{"formula": "amorphous ZrN0.52O1.22 deposited on SiGe", "xc": "dielectric-dependent PBE0", "remark": "a learned potential made the glass; this method failed its lab check", "theoretical Eg of the dielectric [eV]": 3.942}
{"formula": "Si in Ag", "xc": "r2SCAN", "SFE slope dγ_SF/dc [mJ/m² per at.%]": -0.744, "pure-metal stacking-fault energy [mJ/m²]": 18.212, "volume misfit of the solute atom [Å^3]": -2.761}
{"formula": "hexagonal V2AlC(0001) grown on orthorhombic RuSb2(010)", "xc": "r2SCAN+rVV10", "remark": "this method failed a lab check: work of separation", "work of separation [J/m²]": 2.91}
{"formula": "Ga2AsSb(001) with a Pt3In overlayer", "xc": "r2SCAN", "interfacial energy per unit area (γ_int) [J/m²]": 0.03}
{"formula": "I-42d CuGaS2(110) on Fm-3m BaS(100)", "xc": "r2SCAN+rVV10 with HSE06 band edges", "valence-band offset (CuGaS2 minus BaS) [eV]": 0.91, "conduction-band offset (CuGaS2 minus BaS) [eV]": 0.03}
{"formula": "tetragonal TaO2(110) grown on cubic NbC(100)", "xc": "r2SCAN+rVV10", "work of separation [J/m²]": 1.21, "shortest nearest-neighbour distance across the interface [Å]": 2.10, "work function difference (TaO2 minus NbC) [eV]": 0.14}
{"formula": "tetragonal AlInP2(100) [zincblende (110)] grown on tetragonal ZnSnAs2(110)", "xc": "r2SCAN+rVV10", "remark": "not checked against measurements", "valence-band offset (AlInP2 minus ZnSnAs2) [eV]": -0.79, "conduction-band offset (AlInP2 minus ZnSnAs2) [eV]": 0.74}
{"formula": "BAs(001) with a Nb overlayer", "xc": "r2SCAN with HSE06 band edges", "remark": "this method failed a lab check: a barrier's change between two contacts on one III–V crystal; this method failed a lab check: a barrier's change between two nitrides or other such compounds on Si or Ge", "Schottky barrier height for electrons [eV]": 0.81, "Schottky barrier height for holes [eV]": 0.95}
{"formula": "film of Ni(001) on Ti2N(110) (anti-rutile type)", "xc": "r2SCAN+rVV10", "remark": "this method failed its lab check", "work of separation [J/m²]": 4.21, "adhesion work (no more than twice the surface energy of the metal) [J/m²]": 4.21, "contact angle θ [°]": 64}
{"formula": "Ni3Cu on amorphous HfO2", "xc": "r2SCAN", "remark": "a learned potential made the glass; this method failed a lab check: effective work function on HfO₂", "effective workfunction Φ_eff [eV]": 4.249}
{"formula": "film of Cr(110) on LaGaO3(010) (orthorhombic perovskite type)", "xc": "r2SCAN+rVV10", "remark": "the interface didn't stay intact", "equilibrium interfacial distance d0 [Å]": 1.26}
{"formula": "F-43m TiCoSb(110) on F-43m BN(110)", "xc": "r2SCAN+rVV10", "work of separation [J/m²]": 1.25, "shortest nearest-neighbour distance across the interface [Å]": 1.89, "interface dipole potential step ΔV [eV]": -1.27}
{"formula": "crystalline Mo3HfC4/amorphous HfO2 gate stack, with 2 interfacial O atoms per nm²", "xc": "r2SCAN with HSE06 band edges", "remark": "a learned potential made the glass; doubtful", "Schottky barrier height for holes [eV]": 3.935}
{"formula": "hexagonal Zr2InN(0001) grown on hexagonal CdSe(0001)A", "xc": "r2SCAN+rVV10", "shortest nearest-neighbour distance across the interface [Å]": 2.66, "interface dipole potential step ΔV [eV]": 0.57}
{"formula": "cubic TmIn3(110) grown on orthorhombic CaSnO3(100)", "xc": "r2SCAN+rVV10", "shortest nearest-neighbour distance across the interface [Å]": 2.01, "interface dipole potential step ΔV [eV]": -0.45}
{"formula": "F-43m VFeSb(110) on Imma Zn2SnO4(001) [spinel (100)]", "xc": "r2SCAN+rVV10", "work of separation [J/m²]": 1.86, "shortest nearest-neighbour distance across the interface [Å]": 1.76}
{"formula": "β-Ga2O3(010) with an Ir overlayer", "xc": "r2SCAN with HSE06 band edges", "remark": "this method failed its lab check", "Schottky barrier height for electrons [eV]": 1.16, "Schottky barrier height for holes [eV]": 3.02, "experiment": "Ir on Ga2O3 (β): Schottky barrier for electrons 1.29 eV (n-type, e-beam evaporated contact, ideality factor 1.45, I-V)"}
{"formula": "P63/mmc RhTe(10-10) on Pmc21 InGaN2(100) [wurtzite (11-20)]", "xc": "r2SCAN+rVV10", "remark": "this method failed a lab check: work of separation", "work of separation [J/m²]": 0.59}
{"formula": "hexagonal TiB2(10-11)/tetragonal Si3Ge(210) [diamond structure (310)] interface", "xc": "r2SCAN+rVV10 with HSE06 band edges", "remark": "this method failed a lab check: a barrier's change between two metals on one substrate", "Schottky barrier height for electrons [eV]": 0.41, "Schottky barrier height for holes [eV]": 0.41}
{"formula": "Si(001) with a Zr3Si2 overlayer, with interfacial Bi", "xc": "r2SCAN with HSE06 band edges", "remark": "this method failed its lab check", "Schottky barrier height for electrons [eV]": 0.30, "Schottky barrier height for holes [eV]": 0.82}
{"formula": "cubic Ir(100)/rhombohedral MgCN2(01-12) interface", "xc": "r2SCAN+rVV10 with HSE06 band edges", "remark": "this method failed a lab check: a barrier's change between two metals on one substrate", "Schottky barrier height for electrons [eV]": 2.63, "Schottky barrier height for holes [eV]": 2.39}
{"formula": "rhombohedral ZrCl2(0001) grown on cubic YN(100)", "xc": "r2SCAN+rVV10", "work of separation [J/m²]": 0.35, "shortest nearest-neighbour distance across the interface [Å]": 3.17, "interface dipole potential step ΔV [eV]": -0.05}
{"formula": "Ge(001) with a TiB overlayer", "xc": "r2SCAN", "interfacial energy per unit area (γ_int) [J/m²]": 1.29}
{"formula": "orthorhombic ZrO2(110) grown on cubic NiAl(110)", "xc": "r2SCAN+rVV10", "remark": "an idealized interface; this method failed its lab check", "frozen-ion inverse interfacial capacitance [m²/F]": -0.3, "extra SiO₂-equivalent thickness with electronic screening only [Å]": -0.1}